Calculated properties

crystal  case  method  result
product complex of the gas-phase protolysis RuCp2 + CH3CH2OH → Ru(CH3CH2O)Cp + CpH  singlet state  ωB97X-D3(BJ)  H-C bond distance (bond that forms during the reaction) 1.10 Å; Mayer bond order for the hydrogen–carbon bond established in the course of the reaction 0.93
the transition state of the gas-phase protolysis ZnH(C2H5) + H2 → ZnH2 + C2H6  singlet path  ωB97X-D3(BJ)  distance between the H and C atoms of the bond being made 1.53 Å; Mayer bond order of the forming H-C bond 0.26
saddle point for the gas-phase AlH(CH3)Cl + HCl → AlHCl2 + CH4 protonolysis reaction  on the singlet potential energy surface  ωB97X-D3(BJ)  distance between the H and C atoms of the bond being made 1.65 Å; Mayer bond order of the forming H-C bond 0.21
the transition state of the gas-phase protolysis MoCp2Cl2 + N2H4 → Mo(NH2NH)CpCl2 + CpH  triplet path, step 2 of 2  ωB97X-D3(BJ)  H-C bond distance (bond that forms during the reaction) 1.48 Å; Mayer bond order for the hydrogen–carbon bond established in the course of the reaction 0.53